Calculated properties

Task: estimate the DFT (LDA) result for ordered MoSe1.5Te0.5 (P3m1) (under biaxial strain of -1% in the (0001) plane).
Answer: hole eff. mass (directional harmonic avg.) 1.146 m₀

Q: What does DFT (LDA) give for SnTi3N4Cl4 (Cmm2) (remark: doubtful)?
A: The hole eff. mass (directional harmonic avg.) is 0.495 m₀.

Task: estimate the BLYP result for GeSiN2O (Cc) (uniaxially strained by -2% along [010]).
Answer: hole eff. mass (directional harmonic avg.) 1.832 m₀, energy relative to the unstrained structure 2.709 meV/atom and tension-positive uniaxial stress -3.072 GPa

Task: estimate the DFT-r2SCAN result for ScInN2 (R-3m).
Answer: hole eff. mass (directional harmonic avg.) 0.426 m₀, G_Hill 116.4 GPa, modulus of elasticity (Hill average) 292.5 GPa, elastic tensor component C11 397.8 GPa and elastic tensor component C12 114.7 GPa

Task: estimate the DFT-PBE result for cubic RbCdF3 (shear strain of +2.25% between the [001] and [110] directions) (remark: doubtful).
Answer: hole eff. mass (directional harmonic avg.) 1.007 m₀

Q: What does DFT (LDA) give for WMoS2Te2 (Cm) (+0.75% biaxial strain in the (100) plane)?
A: The hole eff. mass (directional harmonic avg.) is 1.332 m₀, the energy relative to the unstrained structure is 1.331 meV/atom and the average in-plane normal stress (+ tensile, − compressive) is 1.424 GPa.

Task: estimate the DFT (LDA) result for SnPSe3 (P21/c) (uniaxially strained by -1% along [100]).
Answer: hole eff. mass (directional harmonic avg.) 0.452 m₀, energy relative to the unstrained structure 0.295 meV/atom and tension-positive uniaxial stress -0.391 GPa

Task: estimate the PBE+D3(BJ) result for MoSSe (P3m1) (under biaxial strain of +0.75% in the (0001) plane).
Answer: hole eff. mass (directional harmonic avg.) 0.805 m₀, energy relative to the unstrained structure 1.442 meV/atom and average in-plane normal stress (+ tensile, − compressive) 1.830 GPa